Computed values

According to r2SCAN meta-GGA, Eu$_2$Ni$_2$Al$_3$ [C2/m] has a states at the Fermi level of 0.74 per eV per atom. According to r2SCAN+rVV10, K2BaNpSe4 [P2/m] has a sizes of spin moments (with spin-orbit coupling, Np) of 2.91 μB and a net spin moment (with spin-orbit coupling) of 2.88 μB per formula unit.